DFT results

We ran hybrid DFT (HSE06) on ilmenite-type MnGeO3 and found that its magnetization M is 0.00 μ_B/atom.

When the copper manganese zirconium sulfide Cu2MnZrS4 [Fmm2, #42] is calculated with PBEsol+SOC, the magnetization M is 0.00 μ_B/atom.

We ran LAK on VSi2C3 [P3m1] and found that its magnetization M is 0.16 μ_B/atom.

We ran optB86b-vdW+U on intermetallic Sm3CoSn [Pm-3m, #221] (keeping the La3CoSn lattice) and found that its magnetization M is 3.30 μ_B/atom.

We ran DFT (r2SCAN) on the niobium vanadium chloride NbVCl6 [I4/mmm, #139] (remark: not the ground state) and found that its magnetization M is 0.00 μ_B/atom.

When BaIrF6 [R-3m] is calculated with SCAN, the magnetization M is 0.12 μ_B/atom.

When intermetallic Ag2NiSn [P4/mmm, #123] (keeping the Cu2NiSn lattice) is calculated with BLYP, the magnetization M is 0.00 μ_B/atom.

We ran r2SCAN+D3(BJ) on the copper fluoride CuF3 [C2/m, #12] (under biaxial strain of -2.4% in the (001) plane, other dimensions fixed) and found that its magnetization M is 0.50 μ_B/atom.

We ran DFT (r2SCAN) on intermetallic Ni3Fe [I4/mmm, #139] and found that its magnetization M is 1.27 μ_B/atom. In experiments on Fe0.25Ni0.75 (Pm-3m), the saturation moment per atom is 1.22 μB (single crystal, 300 K, atomically ordered, volume magnetization).

When FeGa2Te4 [P-42m] is calculated with optB88-vdW (remark: not the ground state), the magnetization M is 0.56 μ_B/atom.

We ran hybrid DFT (HSE06) on the strontium manganese oxide Sr2MnO3 [Immm, #71] and found that its magnetization M is 0.62 μ_B/atom.

We ran DFT (LDA) on the yttrium manganese iron germanide YMnFeGe2 [I-4m2, #119] (remark: doubtful: the result may owe much to the strain of another method's geometry) and found that its magnetization M is 0.72 μ_B/atom.

We ran HSE06+D3(BJ) on Hf4VS6Se4 [P3m1, #156] and found that its magnetization M is 0.07 μ_B/atom.

When layered LiMnO2 is calculated with PBEsol+SOC (remark: not the ground state), the magnetization M is 1.00 μ_B/atom.

We ran WC on intermetallic Mn4RhAu3 [I4/mmm, #139] (remark: not the ground state) and found that its magnetization M is 2.06 μ_B/atom.

We ran r2SCAN+D3(BJ) on VSCl [C2/m, #12] and found that its magnetization M is 0.67 μ_B/atom.

When the manganese telluride MnTe [Cmc21, #36] (-1.2% isotropic strain within the (100) plane) is calculated with DFT-PBEsol, the magnetization M is 0.00 μ_B/atom.

We ran LDA (VWN) on the manganese antimonide MnSb2 [I4/mcm, #140] and found that its magnetization M is 1.00 μ_B/atom.

When the cobalt nitride Co4N [Pm-3m, #221] (under biaxial strain of +2.4% in the (001) plane, other dimensions fixed) is calculated with DFT (r2SCAN), the magnetization M is 1.38 μ_B/atom.

We ran DFT (r2SCAN) on the copper niobium oxide CuNb2O6 [P-1, #2] (remark: not the ground state) and found that its magnetization M is 0.11 μ_B/atom.

We ran TM on intermetallic CrFePt2 [I-4m2, #119] and found that its magnetization M is 0.10 μ_B/atom.

We ran DFT-PBEsol on the titanium vanadium molybdenum oxide TiV2MoO6 [R3, #146] (under biaxial strain of +2.4% in the (11-20) plane, other dimensions fixed) (remark: doubtful) and found that its magnetization M is 0.20 μ_B/atom.

We ran DFT (r2SCAN) on FrRuCl2F4 [P-1] (remark: not the ground state) and found that its magnetization M is 0.38 μ_B/atom.

When intermetallic FePt3 [P4/mmm, #123] is calculated with DFT (r2SCAN), the magnetization M is 0.00 μ_B/atom. Measurements on FePt3 (disordered fcc, Fm-3m) find a saturation moment per atom of 1 μB (disordered by cold working, low temperature).